Q: What does rev-vdW-DF2 give for PdNb2Te5Se (Cm) (remark: doubtful: it includes the strain energy of another functional's geometry)?
A: The excess enthalpy over a mechanical mixture of C2/m PdNb$_{2}$Se$_{6}$ and C2/m PdNb$_{2}$Te$_{6}$ is 8.585 meV atom⁻¹.

Q: What does DFT-HSE06 give for PdNb2TeSe5 (Cm) (remark: doubtful: it includes the strain energy of another functional's geometry)?
A: The excess enthalpy over a mechanical mixture of C2/m PdNb$_{2}$Se$_{6}$ and C2/m PdNb$_{2}$Te$_{6}$ is -5.501 meV atom⁻¹.